Computed values

At the DD-PBE0 on HSE06 geometries level, a substitutional C impurity at the B site neighboring a substitutional Mg impurity at the B site in boron nitride (F-43m, no. 216) (charge +1, spin 1/2, about Cs symmetry, nucleus: B with 4 N at 1.53 to 1.57 Å, 1.53 Å from the atom with the most spin, mean of 2 alike) shows an isotropic ¹¹B hyperfine coupling a of -17.4 MHz, an axial ¹¹B hyperfine coupling b (A∥ = a + 2b) of 1.62 MHz, a quadrupole coupling eQVzz/h of ¹¹B of 0.40 MHz and a net spin on the atom (in its Voronoi cell) of -0.004 electrons.